Ca2SiO4(010) (Pnma) with a RbHoS2(10-14) (R-3m) overlayer / r2SCAN+rVV10 / separation work 0.922 J/m2 / shortest interfacial contact distance 2.16 angstrom / interface dipole Δ 0.688 eV
Ag4SiO4(101) (P4_2/n) with a MoC(10-11) (P-6m2) overlayer / r2SCAN+rVV10 (remark: this method failed a lab check: work of separation) / separation work 3.02 J/m2
TiSi(210) (Pnma) with a NbAu2(10-11) (P6/mmm) overlayer / r2SCAN+rVV10 / separation work 2.86 J/m2 / shortest interfacial contact distance 2.47 angstrom / contact potential difference 0.175 eV
Pmn21 Cu2CdSiS4(110) on R-3m RbTbS2(10-11) / r2SCAN+rVV10 / separation work 0.553 J/m2 / shortest interfacial contact distance 2.26 angstrom / interface dipole Δ 1.42 eV
Ni(111) (Fm-3m) with a Na(100) (Im-3m) overlayer, coincidence cell 3 / r2SCAN+rVV10 / separation work 1.42 J/m2 / shortest interfacial contact distance 2.71 angstrom / contact potential difference -2.32 eV
6H SiC(0001)B on P42/nmc ZrO2(101) / r2SCAN+rVV10 / separation work 2.62 J/m2 / shortest interfacial contact distance 1.74 angstrom / interface dipole Δ 1.73 eV
Fm-3m NbN(100) on F-43m InSb(110) / r2SCAN+rVV10 (remark: this method failed a lab check: work of separation) / separation work 1.02 J/m2
SrNb2O6(010) (P2_1/c) with a BaTiO3(010) (Amm2) overlayer / r2SCAN+rVV10 / separation work 2.06 J/m2 / shortest interfacial contact distance 1.93 angstrom / interface dipole Δ -0.0801 eV
MgF2(110) (P4_2/mnm) with a TiS3(10-1) (P2_1/m) overlayer, coincidence cell 2 / r2SCAN+rVV10 / separation work 0.314 J/m2 / shortest interfacial contact distance 2.68 angstrom / interface dipole Δ 0.0378 eV
C2/m TaSb2(10-1) on R-3c ScBO3(10-14) / r2SCAN+rVV10 (remark: this method failed a lab check: work of separation) / separation work 0.454 J/m2
Au(111) (Fm-3m) with a TaSi2(10-11) (P6_422) overlayer / r2SCAN+rVV10 / separation work 2.72 J/m2 / shortest interfacial contact distance 2.41 angstrom / contact potential difference -0.601 eV
TiN(100) (Fm-3m) with a NbB(001) (Cmcm) overlayer, coincidence cell 2 / r2SCAN+rVV10 / separation work 2.81 J/m2 / shortest interfacial contact distance 2.18 angstrom / contact potential difference 0.694 eV
CdZnTe2(001) (P-4m2) [zincblende (100)] with a Sr4P2O(101) (I4/mmm) overlayer, coincidence cell 2 / r2SCAN+rVV10 / separation work 1.05 J/m2 / shortest interfacial contact distance 2.27 angstrom / interface dipole Δ -2.08 eV
BaZrO3(100) (Pm-3m) with a BaS(100) (Fm-3m) overlayer / r2SCAN+rVV10 / separation work 1.04 J/m2 / shortest interfacial contact distance 2.64 angstrom / interface dipole Δ 0.275 eV
Pa-3 PtAs2(100) on Fm-3m CsF(100) / r2SCAN+rVV10 / separation work 0.232 J/m2 / shortest interfacial contact distance 3.30 angstrom / interface dipole Δ 0.817 eV
W(110) (Im-3m) with a Mn3Ga(001) (I4/mmm) overlayer / r2SCAN+rVV10 / separation work 5.34 J/m2 / shortest interfacial contact distance 2.59 angstrom / contact potential difference -0.674 eV
I-42m Zr3GeO8(101) on Immm CsS(011) / r2SCAN+rVV10 / separation work 1.15 J/m2 / shortest interfacial contact distance 2.70 angstrom / interface dipole Δ 1.84 eV
P-3m1 CaMg2Sb2(0001) on P63/mmc MoSe2(0001) / r2SCAN+rVV10 / separation work 0.430 J/m2 / shortest interfacial contact distance 2.83 angstrom / interface dipole Δ -0.629 eV
W(111) (Im-3m) with a TiW(111) (Fd-3m) [bcc (111)] overlayer, coincidence cell 2 / r2SCAN+rVV10 / separation work 8.02 J/m2 / shortest interfacial contact distance 2.74 angstrom / contact potential difference 0.199 eV
CdS(110) (F-43m) with a TiPtGe(110) (F-43m) overlayer / r2SCAN+rVV10 / separation work 2.03 J/m2 / shortest interfacial contact distance 2.48 angstrom / interface dipole Δ -0.200 eV
As2Te3(100) (C2/m) with a SrCaSi(001) (Pnma) overlayer / r2SCAN+rVV10 / separation work 0.814 J/m2 / shortest interfacial contact distance 2.55 angstrom / interface dipole Δ -1.85 eV
P-3m1 La2O2S(01-11) on Fd-3m Si(110), fit 2 / r2SCAN+rVV10 / separation work 1.50 J/m2 / shortest interfacial contact distance 1.69 angstrom / interface dipole Δ -1.95 eV
N-ended Ta2N(−12−11) covered by In(101) / r2SCAN+rVV10 / ideal work of separation (W_sep) 1.85 J/m2 / work of adhesion (capped at twice the metal surface energy) 1.03 J/m2 / wetting angle θ 0 deg / interlayer distance at the interface 1.68 angstrom
Fm-3m CoSi2(111) on Pm-3m TlBr(110) / r2SCAN+rVV10 (remark: this method failed a lab check: work of separation) / separation work 0.514 J/m2